First-principles data

At the DFT-HSE06 level, Ga₁₉Pb₂N₉P₁₂ (Cm) (pair arrangement: intermediate) (remark: doubtful: it includes the strain energy of another functional's geometry) shows an interaction energy of the pair (negative for attraction) of -0.287 eV.

According to PET-OMat-S (machine-learned potential), Sc₂₅Cd₂N₂₇ (R3̄m) (large pair separation) has an interaction energy of the pair (negative for attraction) of 0.230 eV.

According to DFT-PBEsol, Mg₇Sc₇P₂Se₁₂ (P1) (pair arrangement: intermediate) (remark: doubtful: the reference from which the result counts may be unsound) has an interaction energy of the pair (negative for attraction) of 0.000 eV.

According to DFT-r2SCAN, SrHf₁₄Si₉ (P1) (large pair separation) (remark: doubtful: the reference from which the result counts may be unsound) has an interaction energy of the pair (negative for attraction) of 1.022 eV.

According to r2SCAN+D3(BJ)-ATM+SOC, Mg₄Pd₉AuP₄ (Cm) (large pair separation) (remark: doubtful: it includes the strain energy of another functional's geometry) has an interaction energy of the pair (negative for attraction) of 0.719 eV.

At the PET-OMat-S (machine-learned potential) level, Mg₄FePt₅Pd₄ (C2/m) (pair in the close arrangement) shows an interaction energy of the pair (negative for attraction) of 0.150 eV.

According to r2SCAN+SOC, Mo₄MgAl₁₉ (C2) (large pair separation) (remark: doubtful: it includes the strain energy of another functional's geometry) has an interaction energy of the pair (negative for attraction) of 0.105 eV.

According to PET-MAD-S 1.6 (machine-learned potential), In₃Ga₂AlGeSb₅ (C2) (pair in the close arrangement) has an interaction energy of the pair (negative for attraction) of 0.230 eV.

At the r2SCAN+D4 level, Ga₉Al₆P₃As₁₀Te₂ (P1) (pair in the close arrangement) (remark: doubtful: a label or description may not fit the structure that was computed) shows an interaction energy of the pair (negative for attraction) of 0.112 eV.

According to DFT-PBEsol, Ga₇Al₇O₁₂F₂ (P1̄) (pair in the close arrangement) (remark: doubtful) has an interaction energy of the pair (negative for attraction) of -0.067 eV.

According to r2SCAN+rVV10, FeGe₅N₆O₃ (P1) (pair arrangement: intermediate) (remark: doubtful: it includes the strain energy of another functional's geometry) has an interaction energy of the pair (negative for attraction) of -0.015 eV.

According to DFT-r2SCAN, Ga₃B₁₅P₁₆O₂ (P3) (large pair separation) (remark: doubtful: the cells may differ in a second way, such as a distortion that only some of them made, so their differences needn't come from the stated change) has an interaction energy of the pair (negative for attraction) of -1.473 eV.

At the DFT-r2SCAN level, AlZn7S5Te3 (P1) (far pair) (remark: doubtful: the reference from which the result counts may be unsound) shows an interaction energy of the pair (negative for attraction) of -0.002 eV.

At the DFT-PBEsol level, In₆Al₅GeP₁₀Sb₂ (P3m1) (pair arrangement: intermediate) (remark: doubtful: the reference from which the result counts may be unsound) shows an interaction energy of the pair (negative for attraction) of 0.152 eV.

At the DFT-PBEsol level, Ag₄In₂B₂PSe₇ (P1) (pair arrangement: intermediate) (remark: doubtful) shows an interaction energy of the pair (negative for attraction) of -0.155 eV.

According to BEEF-vdW, Mg₄Cd₄S₂AsTe₅ (C2) (large pair separation) (remark: doubtful: it includes the strain energy of another functional's geometry) has an interaction energy of the pair (negative for attraction) of -0.016 eV.

According to r2SCAN+SOC, Zn₂Pt₁₉Ag₁₅ (P1) (pair in the close arrangement) (remark: doubtful: it includes the strain energy of another functional's geometry) has an interaction energy of the pair (negative for attraction) of -0.210 eV.

At the DFT-r2SCAN level, Ga₃Al₁₀Zn₂P₆As₉ (P1) (pair in the close arrangement) (remark: doubtful) shows an interaction energy of the pair (negative for attraction) of -0.003 eV.

At the DFT-HSE06 level, Nb7AlB6 (C2) (middle pair) (remark: doubtful: it includes the strain energy of another functional's geometry) shows an interaction energy of the pair (negative for attraction) of -0.638 eV.

At the PET-OMat-S (machine-learned potential) level, Hf₆Ta₄Ga₅Ge (C2) (pair arrangement: intermediate) shows an interaction energy of the pair (negative for attraction) of 0.016 eV.

According to PET-OMat-S (machine-learned potential), Rh8Al7Sb (I4/mmm) (close pair) has an interaction energy of the pair (negative for attraction) of -0.253 eV.

According to DFT-HSE06, Mg3Sc5MnSi6 (Amm2) (close pair) (remark: doubtful: it includes the strain energy of another functional's geometry) has an interaction energy of the pair (negative for attraction) of -0.089 eV.

According to DFT-HSE06, Sc₄CdGa₁₁ (Ama2) (large pair separation) (remark: doubtful: it includes the strain energy of another functional's geometry) has an interaction energy of the pair (negative for attraction) of 0.037 eV.

According to DFT-r2SCAN, Cd₂Al₇GeAs₈S₂ (R3m) (pair arrangement: intermediate) (remark: doubtful: a label or description may not fit the structure that was computed) has an interaction energy of the pair (negative for attraction) of 0.015 eV.